Computed values

* L12 MgAg3 (Pm-3m), -2.4% biaxial strain in the (001) plane: GGA-PBEsol (remark: doubtful) ΔE vs. the undeformed cell 4.444 meV per atom
* AgCd (Pm-3m, no. 221), [111] axis strained uniaxially by -2.4%: PET-OMAD-S (machine-learned potential) ΔE vs. the undeformed cell 4.910 meV per atom, uniaxial normal stress (compression negative) -3.810 GPa
* Al3Pt2 (P-3m1, no. 164), [0001] axis strained uniaxially by +0.5%: MACE-MPA-0 (machine-learned potential) ΔE vs. the undeformed cell 0.232 meV per atom, uniaxial normal stress (compression negative) 0.931 GPa
* CaSb2Zn2 (P-3m1, no. 164), (0001) biaxial strain, ε∥ = -1.5%, ε⊥ = 0: r²SCAN+D4 ΔE vs. the undeformed cell 5.130 meV per atom, average in-plane normal stress (+ tensile, − compressive) -2.252 GPa
* AlBP2 (P3m1, no. 156), (11-20) biaxial strain, ε∥ = +1%, ε⊥ = 0: PET-OMat-S (machine-learned potential) ΔE vs. the undeformed cell 2.851 meV per atom, average in-plane normal stress (+ tensile, − compressive) 2.788 GPa
* AuIn2 (Fm-3m), -1% biaxial strain in the (001) plane: PBEsol+D3(BJ) (remark: doubtful) ΔE vs. the undeformed cell 1.387 meV per atom
* elemental silver (Fm-3m, no. 225), shear strain of +3% between the [110] and [001] directions: AM05 (remark: doubtful) ΔE vs. the undeformed cell 1.803 meV per atom
* alpha-Sn (Fd-3m), +2.25% biaxial strain in the (110) plane: PET-OMAD-S (machine-learned potential) ΔE vs. the undeformed cell 8.029 meV per atom, average in-plane normal stress (+ tensile, − compressive) 1.568 GPa
* antifluorite diberyllium carbide, +1.5% isotropic strain within the (001) plane: PET-OMat-S (machine-learned potential) ΔE vs. the undeformed cell 5.444 meV per atom, average in-plane normal stress (+ tensile, − compressive) 8.299 GPa
* CuAu-ordered InGaP2 (P-4m2), +2% biaxial strain in the (001) plane: GFN1-xTB (tight binding) ΔE vs. the undeformed cell 5.438 meV per atom, average in-plane normal stress (+ tensile, − compressive) 1.779 GPa
* aluminium antimonide (F-43m, no. 216), +3% strain along the [110] axis, no transverse cell relaxation: revPBE+D3 ΔE vs. the undeformed cell 8.253 meV per atom, uniaxial normal stress (compression negative) 2.871 GPa
* rock-salt SrSe (Fm-3m), +3% biaxial strain in the (001) plane, other dimensions held: r²SCAN ΔE vs. the undeformed cell 17.60 meV per atom, average in-plane normal stress (+ tensile, − compressive) 2.943 GPa
* layered lithium niobite, (0001) biaxial strain, ε∥ = +1.5%, ε⊥ = 0: GGA-PBEsol ΔE vs. the undeformed cell 6.667 meV per atom, average in-plane normal stress (+ tensile, − compressive) 7.960 GPa
* cadmium(II) oxide (Fm-3m, no. 225), [111] axis strained uniaxially by +1.6%: r²SCAN ΔE vs. the undeformed cell 1.484 meV per atom, uniaxial normal stress (compression negative) 2.314 GPa
* ordered Sc0.5Ga0.5N (P3m1, no. 156), (0001) biaxial strain, ε∥ = +3%, ε⊥ = 0: RPBE ΔE vs. the undeformed cell 23.00 meV per atom, average in-plane normal stress (+ tensile, − compressive) 8.430 GPa
* rutile-type ruthenium oxide, +1% isotropic strain within the (001) plane: MACE-MPA-0 (machine-learned potential) ΔE vs. the undeformed cell 1.522 meV per atom, average in-plane normal stress (+ tensile, − compressive) 2.220 GPa